Formula  Symmetry  Case  Functional  Remark  Result
gaseous BMe2(NEtMe)⁺  -  doublet, cation of: (ethylmethylamino)dimethylborane  ωB97X-D3(BJ)  -  vibrational zero-point energy 5.101 eV
anatase titanium dioxide  I41/amd  Cu_Ti center, charge +1, spin 2, about Cs symmetry, nucleus: O with 1 Cu at 1.97 Å and 2 Ti at 2.09 to 2.28 Å, 1.97 Å from the atom with the most spin  r²SCAN on HSE06 geometries  a lower, rearranged state exists; in a test radical the isotropic part was over 25% off the all-electron value  a_iso(¹⁷O) -38.6 MHz; b(¹⁷O) in A∥ = a + 2b -28.9 MHz
clean tungsten (110) surface  -  reaction MoOCl4 → MoOCl3* + Cl* at a full inhibitor layer of acetic acid (bound by AcOH → C2H3O2* + ½ H2; 7.4 per nm²), less one molecule per cell,, 1.48 nm² slab cell, gas phase at 10 Pa  transition-state theory on rev-vdW-DF2//r²SCAN+rVV10  not checked against measurements; each molecule is taken to wait as the bound ion; the adsorbed precursor is ionized, so this holds only at about one per cell; the inhibitors move aside, over an unknown barrier; the top may be a constrained point on the way into the layer; with estimated vibrations  Arrhenius activation energy of the surface reaction starting from the adsorbed state at 400 °C 1.64 eV; lg(k/s⁻¹) for the reaction starting from the adsorbed state, 400 °C -0.5; log10 of the site-normalised forward rate (s⁻¹) at 400 °C, reverse step neglected -0.5
amorphous InGaZnO4 (a-InGaZnO4)  -  Zn atom (bonded to 4 O; 3.68 Å from the defect) at an O vacancy holding two H (charge 0; as two H on metals; the missing O was bonded to 2 Ga and 1 Zn; nearest metals Ga at 1.9 Å, Zn at 2.1 Å, Ga at 2.5 Å, Ga at 3.1 Å and Zn at 3.4 Å)  r2SCAN  such values missed their lab check; a learned potential made the glass  nuclear quadrupole coupling constant C_Q of ⁶⁷Zn -29.4 MHz; EFG asymmetry parameter η 0.66
germanium (Ge)  Fd-3m  C_Ge at the (111) CTB, charge state 0  r²SCAN (VASP)  not checked against measurements  E_seg at the site nearest the fault plane, negative for binding 0.042 eV; minimum segregation energy among sites near the fault, negative if attractive -0.012 eV; change in fault energy per 1% of sites, estimated for a dilute random solid solution -0.9 mJ/m²
beta-silicon nitride  -  Au_Si center, charge +1, spin 1, about C1 symmetry, nucleus: Si with 4 N at 1.69 to 1.77 Å, 3.3 Å from the atom with the most spin  DD-PBE0 on HSE06 geometries  the isotropic part lacks core polarization  Si-29 contact hyperfine constant 11.3 MHz; anisotropic ²⁹Si hyperfine constant b (A∥ = a + 2b) -0.82 MHz
cyclo[C(CH2)CHCHCHCH](ads) on Ru(0001)  -  -  detailed balance with unit sticking on rev-vdW-DF2  this method missed its lab check on binding energies  log10 of the rate constant for desorption in s⁻¹ at 200 °C -21.9; log10 of the rate constant for desorption in s⁻¹ at 300 °C -14.9; log10 of the rate constant for desorption in s⁻¹ at 400 °C -10.0
aqueous conversion of [NbO(C6H4O2)(OH)2(H2O)]⁻ (distorted octahedral, singlet, ligand bound by 2 phenolic O) to [NbO(C6H4O2)(OH)2]⁻ (square pyramidal, singlet, ligand bound by 2 phenolic O)  -  balanced by liquid water; ligand, in any protonation state: catecholate  r²SCAN-D4/SMD//B3LYP-D4 with no outer waters  not checked against measurements  standard ΔG at 25 °C 2.2 kJ/mol
4H-silicon carbide  P63mc  Al_Si-O_C, 4H polytype, charge -1, C1 symmetry, local vibrational mode: the only one, mainly a stretch of Si-O, in a phonon gap  r2SCAN  its lab check passed, but had no case like this; the structure may be metastable in r2SCAN  wave number within the harmonic approximation 718 cm-1
Ta3Be2  P4/mbm  r2SCAN structure  r²SCAN+SOC  -  ρ₀λ product along a (constant mean free path approximation) 12.2 ×10⁻¹⁶ Ω m²; resistivity–mean free path product for transport along c, constant-λ approximation 6.85 ×10⁻¹⁶ Ω m²; resistivity-mean free path product ρλ in the constant-λ approximation (from the orientationally averaged conductivity) 9.69 ×10⁻¹⁶ Ω m²
CoLuGe2  Cmcm  crystal structure from r2SCAN, cell edges a, c, b in order of increasing length  r²SCAN+SOC + Boltzmann transport with a constant mean free path  the same calculation in r2SCAN missed its lab check; so anisotropic that a polycrystal's value can lie far from the mean  ordinary Hall effect (OHE) coefficient in a weak a-axis magnetic field at 295 K (negative for electrons) 2.71 ×10⁻¹⁰ m³/C; normal Hall coefficient at 295 K (low field along b, negative for n-type conduction) 0.339 ×10⁻¹⁰ m³/C; R_H (ordinary, B → 0, B ∥ c, T = 295 K, negative if electron-like) 2.04 ×10⁻¹⁰ m³/C; ordinary R_H at 295 K (low-field limit, directional average, negative if electron-like) 1.69 ×10⁻¹⁰ m³/C
WAl5  P6322  V_Al center, Al site, Wyckoff 2b  RPBE + dilute-defect thermodynamics  not checked against measurements  low-temperature effective formation energy at exact stoichiometry 1.56 eV
substitutional Y on the Mo site in freestanding 2H-MoTe2 monolayer  -  -  r²SCAN+rVV10  such values missed their lab check  acceptor ionization energy (0/-1) 0.57 eV; transition level ε(0/-1) measured down from the CBM 0.60 eV; (0/-1) transition level referenced to vacuum -4.50 eV; transition level ε(-1/-2) measured from the VBM 1.23 eV; transition level ε(-1/-2) measured down from the CBM -0.05 eV; (-1/-2) transition level referenced to vacuum -3.85 eV
B3-type GaN with cation-site occupancies of 12.5% Ca and 12.5% Si  -  0 GPa, Ga36Ca6Si6N48 quasirandom supercell, single configuration  r²SCAN+rVV10  -  unit-cell volume per cation site 23.30 Å3
wurtzite GaN co-doped with Mg (25% of cation sites) and Ta (12.5% of cation sites)  -  0 GPa, Ga30Mg12Ta6N48 quasirandom supercell, single configuration  LDA  not checked against measurements  basal-plane static dielectric constant at fixed strain 10.61; static dielectric constant parallel to c at constant strain, ε_∥^S 12.41
surface reaction Al(N(CH3)2)I(ads) → AlI(ads) + N(CH3)2(ads) on Al-terminated γ-TiAl(110)  -  -  RPBE//rev-vdW-DF2  -  activation energy (E_a) relative to the adsorbed reactant state 0.87 eV